B3LYP-D4/C-PCM with no outer waters predicts that [Cd(C₂H₇NO)₂(H₂O)₂]²⁺(aq) (distorted octahedral, singlet, ligand bound by 2 alcohol OH and 2 amine N, protonated at coordinated alcohol O ×2; ligand, in any protonation state: ethanolamine) has a length of the O–H bond to the most positive H atom of 0.971 Å, a ZPE of 653.2 kJ mol⁻¹ and a ligancy of Cd of 6. r2SCAN-D4/SMD//B3LYP-D4 gives the formation of Zr(OH)₃(OC(O)(CH₃)) and Zr(OH)₄ from Zr(OH)₃(OZr(OH)₃) and CH₃COOH in water (undissociated molecules at 1 mol/L in pure water, no explicit solvent) (remark: checked against only a few measurements) a Δ_rG(25 °C) of 12.6 kJ mol⁻¹. r2SCAN predicts that Pd₂Si(10-10) (P-62m) (Fe2P-type structure, 16.8 Å slab, relaxed in the 1×1 cell, cut between atomic planes 1.49 Å apart, with Pd and Si outermost on one side and Pd on the other, on the side cut with Pd and Si outermost, for the outermost Pd atom) (remark: may depend on the slab's thickness; the slab may have begun to change phase, so it may depend on the thickness) has an outward displacement from the ideal bulk position of 0.04 Å, an in-plane shift Δr_∥ from the bulk lattice site of 0.21 Å, a net Bader charge of -0.44 e and a closest Pd-Si contact of 2.404 Å. LAK on r2SCAN geometries gives an O atom (bonded to 4 Zn; to 5 Zn without the defect; 3.18 Å from the defect) at an O vacancy holding one H (charge +1; as H on metal; the missing O was bonded to 1 Ga and 2 Zn; nearest metals Zn at 1.7 Å, Zn at 1.9 Å, Ga at 2.4 Å, Zn at 2.8 Å and Zn at 2.8 Å) in amorphous Ga-Zn oxide (Ga:Zn = 1:5) (remark: such values missed their lab check; a learned potential made the glass) a C_Q (e²qQ/h) of ¹⁷O of 4.11 MHz. RPBE//rev-vdW-DF2 predicts that the reaction CH₃CH₂OH* → CH₃CH₂O* + H* on Ru(0001) precovered with 1.3 COD per nm² (1.59 nm² cell, cod: 1,5-cyclooctadiene) (remark: any barrier to entering the layer is left out) has an apparent activation energy relative to the gas-phase reactant of 0.89 eV. HSE06 on r2SCAN geometries gives an O atom (bonded to 3 Ga; 3.92 Å from the defect) at an O vacancy holding two H (charge +2; as one H on metal and a hydroxyl; the missing O was bonded to 3 Ga; nearest metals Ga at 1.8 Å, Ga at 1.9 Å, Ga at 2.3 Å, Ga at 3.0 Å and Ga at 3.7 Å) in amorphous Ga2O3 (remark: such values missed their lab check; a learned potential made the glass) a C_Q (e²qQ/h) of ¹⁷O of 7.28 MHz. LC-ωPBE-D3(BJ)/SMD//B3LYP-D4 gives Ge–O bond cleavage by aqueous F⁻ in Ge(OH)₃-OSiH₃ (a cluster model of SiGe oxide) (6 further explicit waters, etchant at 1 mol/L, associative path) (remark: this method missed its lab check) a ΔG‡ at 25 °C (maximum rise in G from the reactants or any prior minimum) of 56.7 kJ mol⁻¹ and a base-10 logarithm of the per-bond Eyring rate in s⁻¹ at 25 °C and an etchant concentration of 1 mol L⁻¹ of 2.9. ωB97X-D3(BJ) predicts that the gas-phase silylation Rh(EtCp)(cod) + SiH4 → Rh(SiH3)(cod) + EtCpH (EtCpH: 1-ethylcyclopentadiene, cod: 1,5-cyclooctadiene) has a relative entropy ΔS of the singlet TS in step 2 of 2 at 298 K and 1 bar (separated reactants as zero) of -137.2 J/(mol K) and a zero-point vibrational energy (ZPVE) of the transition state relative to the separated reactants for singlet step 2 of 2 of 0.6 kJ mol⁻¹. r2SCAN+rVV10 gives the etch step F2(g) → 2 F (together on the site's own Ge), with the surface's Ge-Ge (the named bond) and Ge-F parted, and Ge-F formed (the first reaction of F2 near the Ge-Ge back bond of (*Ge)(*GeH)2GeF) on (110) surface of germanium with every outermost atom terminated by a single hydrogen atom (1.36 nm² cell) (remark: not checked against measurements) an adsorption energy ΔE_ads of the unreacted species (more negative = more strongly bound) of -0.16 eV and a product energy minus the sum of the isolated reactant energies of -6.17 eV. harmonic transition-state theory on r2SCAN+rVV10//rev-vdW-DF2 gives cyclo[CCHCHCHCH](ads) → cyclo[CCCHCHCH](ads) + H(ads) on Al-terminated ZrAl₃(110) (D0_23 structure) (remark: the same calculation in rev-vdW-DF2 missed its lab check on barriers) a log10 of the forward rate coefficient in s⁻¹ at 200 °C of 4.2, a log10 of the forward rate coefficient in s⁻¹ at 300 °C of 5.6, a log10 of the forward rate coefficient in s⁻¹ at 400 °C of 6.7 and a base-10 logarithm of the per-site reverse rate constant in s⁻¹ at 300 °C and unit coverages of 4.7. rev-vdW-DF2 predicts that the band of the Al-O stretch of OH bonded to two Al (2 modes per cell) at the reacting site after the step O-SiMe3* + ZnEt2 → O-ZnEt* + SiMe3Et (earlier: SiMe3(NMe2) binds at O-H and loses NMe2 as HNMe2) on hydroxyl-terminated α-Al₂O₃(0001) (15.3 μ-OH/nm²) (1.4 nm² cell) (remark: such values missed their lab check in r2SCAN+rVV10; the product may have lower forms; less sure, as it couples to atoms that were held) has an intensity-weighted mean harmonic frequency of 646 cm^-1. PBEsol on HSE06 geometries predicts that an O vacancy (charge 0; 0.6 Å into the amorphous SiO2 from the interface; nearest its centre are Si at 1.2 Å, Si at 1.3 Å and O at 2.3 Å) in a stack of SiO₂/Si₀.₇₅Ge₀.₂₅(110) strained to Si (remark: atoms' shifts narrowly missed their lab check; one small model of the interface) has a defect-induced chemical shift of the silicon 2p binding energy (initial state, one atom, higher-valued of 2 environments at 3.1 Å from the defect centre) of 0.27 eV, an initial-state Si 2p XPS shift produced by the defect at a single atomic site 3.2 Å from its center of 0.11 eV, a defect-induced initial-state Si 2p binding-energy shift for one atom 3.3 Å from the defect center (lower-valued of 2 site types at that distance) of 0.02 eV, a defect-induced chemical shift of the silicon 2p binding energy (initial state, one atom, higher-valued of 2 environments at 3.3 Å from the defect centre) of 0.16 eV, a defect-induced initial-state O 1s binding-energy shift for one atom 3.4 Å from the defect center (lower-valued of 2 site types at that distance) of -0.04 eV and a defect-induced chemical shift of the oxygen 1s binding energy (initial state, one atom, higher-valued of 2 environments at 3.4 Å from the defect centre) of 0.05 eV.